| crystal | symmetry | case | method | remark | result |
|---|---|---|---|---|---|
| a-SiO₂ terminated by OH at an areal density of 4.1 nm⁻² | - | band of the antisymmetric C-H stretch of CH2 bonded to C and N (mixed with the symmetric C-H stretch of CH3 bonded to C; 2 modes per cell) at the reacting site after the step O-H* + O-Hf(NEtMe)3* → (O)2Hf(NEtMe)2* + HNEtMe (earlier: Hf(NEtMe)4 binds at O-H and loses NEtMe as HNEtMe), simulation cell of 1.5 nm² | rev-vdW-DF2 | such values missed their lab check in r2SCAN+rVV10; one small patch, and a learned potential made the glass; the product may have lower forms | intensity-weighted mean harmonic frequency 2941 cm-1 |
| H/Si(001)-(2×1) (fully covered apart from the reacting sites) | - | band of the rock of SiH2 bonded to C and Ge (mixed with the rock of CH3 bonded to Si; one mode per cell) at the reacting site after the step SiH3CH3(g) → SiH2CH3* + H* (at the two atoms of one dimer (bare Ge and bare Ge)), simulation cell of 2.4 nm² | DFT (PBEsol) | the product may have lower forms | harmonic frequency 409 cm-1 |
| 4H-SiC(0001), with one H on each top Si atom | - | band of the Si-H stretch of SiH bonded to three C (3 modes per cell) at the reacting site after the step Si-H* + SiMe3(NMe2) → Si-SiMe3* + HNMe2, 1.0 nm² cell | r2SCAN+rVV10 | the product may have lower forms | intensity-weighted mean harmonic frequency 2289 cm-1; anharmonic frequency (Morse estimate) 2220 cm-1; harmonic vibrational frequency upon H-to-D isotopic substitution 1644 cm-1 |
| β-Si3N4 | P63/m | interstitial H next to interstitial H, charge 0, C3h symmetry, local vibrational mode: the only one, mainly a stretch of H-H | HSE06 at r2SCAN's lattice | - | harmonic vibrational frequency 4473 cm-1 |
| hydroxylated MgO(111), with 13.1 bridging OH per nm² | - | band of the antisymmetric deformation of CH3 bonded to Si (6 modes per cell) at the reacting site after the step O-H* + SiMe3(NMe2) → O-SiMe3* + HNMe2, simulation cell of 0.9 nm² | r2SCAN+rVV10 | such values missed their lab check in r2SCAN+rVV10; the product may have lower forms | intensity-weighted mean harmonic frequency 1477 cm-1; harmonic vibrational frequency upon H-to-D isotopic substitution 1066 cm-1 |
| monoclinic hafnia | #14 | (Si_Hf + Hᵢ) complex, charge -1, C1 symmetry, local vibrational mode: the 2nd highest of 6, a bend or wag of H across its bond to Si | PBEsol at r2SCAN's lattice | - | harmonic vibrational frequency 934 cm-1 |
| otherwise H-covered Ge(110) | - | band of the rock of SiH3 bonded to Si (2 modes per cell) at the reacting site after the step Si2H6(g) → Si2H5* + H* (at two bonded surface atoms (bare Ge and bare Ge)), 1.4 nm² cell | DFT (PBEsol) | the product may have lower forms | intensity-weighted mean harmonic frequency 464 cm-1 |
| GaN(0001), with NH2 on three in four of the top Ga atoms and NH3 on the rest | - | band of the scissor of NH2 bonded to Ga (mixed with the antisymmetric deformation of NH3 bonded to Ga; the highest in wavenumber of 4 such; one mode per cell), 1.0 nm² cell | rev-vdW-DF2 | the slab has an unscreened polarization field | harmonic frequency 1642 cm-1 |